First-principles data

## dimerized silicon (100)-(2×1) with one Si–H bond per dimer atom, reaction Si-H* + SiHCl3 → Si-Cl* + SiH2Cl2 (ligand's swap with surface hydrogen), computational cell spanning 1.18 nm^2
HSE06-D3(BJ)//r²SCAN+rVV10 with a CCSD(T) cluster correction results
remark: not checked against measurements
E_ads before reaction (negative = bound): -0.43 eV
reaction energy with reactants and products at infinite separation: -0.02 eV
reaction energy ΔE_r before product desorption, referenced to the separated reactants: -0.33 eV
energy change on desorption of the product molecule (adsorbed → gas): 0.31 eV

## H/Si0.5Ge0.5(100)-(2×1) with 1 H on every dimer atom, reaction Si-H* + SiH3(NiPr2) → Si-SiH3* + HNiPr2 (ligand exchange on a hydrogen-ended surface), 1.22 nm² simulation cell
ωB97M-V//r²SCAN+rVV10 results
remark: not checked against measurements; one random arrangement of the alloy
reactant adsorption energy (negative if bound): -0.58 eV
energy of the separated products relative to the separated reactants: 0.05 eV

## α-cristobalite SiO2(101) with 4.9 single silanols per nm², reaction O-H* + SiHCl3 → O-SiHCl2* + HCl (first ligand exchange), 1.63 nm² cell
rev-vdW-DF2//r²SCAN+rVV10 results
remark: not checked against measurements
reactant adsorption energy (negative if bound): -0.38 eV
energy of the separated products relative to the separated reactants: -0.34 eV
energy of the adsorbed products relative to the separated reactants, before desorption: -0.71 eV
energy needed to release the adsorbed product into the gas phase: 0.37 eV

## H-terminated Si(001)-(2×1) except at the reaction site, reaction Si2H6(g) → SiH3* + SiH3* (dissociative adsorption; SiH3 goes to the Si atom and SiH3 to the C atom) at the two atoms of one dimer (bare Si and bare C), 2.36 nm² simulation cell
RPBE//r²SCAN+rVV10 results
remark: not checked against measurements
reactant adsorption energy (negative if bound): 0.31 eV
product energy referenced to the separated reactants: -1.64 eV

## β-Si3N4(0001) with mixed NH2 (6.0 per nm²) and NH (6.0 per nm²) termination, reaction N-SiH2I* + NH3 → N-SiH2(NH2)* + HI (co-reactant's ligand exchange; following N-H* + SiH2I2 → N-SiH2I* + HI; the grafted Si is bonded to one NH of the surface), 1.50 nm² simulation cell
HSE06-D3(BJ)//r²SCAN+rVV10 results
remark: not checked against measurements
reactant adsorption energy (negative if bound): -0.34 eV
energy of the separated products relative to the separated reactants: 0.61 eV
energy of the adsorbed products relative to the separated reactants, before desorption: -0.60 eV
energy needed to release the adsorbed product into the gas phase: 1.21 eV

## H-passivated Ge(111), reaction SiCl4(g) + H* → SiCl3* + HCl(g) (exchange with a surface group; the two bonds swap partners) at a surface Ge atom, 1.25 nm² simulation cell
r²SCAN+rVV10 results
remark: not checked against measurements
reactant adsorption energy (negative if bound): -0.24 eV
energy of the separated products relative to the separated reactants: 0.38 eV
energy of the adsorbed products relative to the separated reactants, before desorption: 0.18 eV
energy needed to release the adsorbed product into the gas phase: 0.20 eV

## uncovered monoclinic HfO2 (-111), ligand transfer O* + SOCl2 → O-SOCl* + Cl*, which hands Cl to a top Hf atom (originally bonded to 6 O), in-plane supercell area: 1.31 nm2
r²SCAN+rVV10 results
remark: not checked against measurements
reactant adsorption energy before reaction (negative means binding): -1.31 eV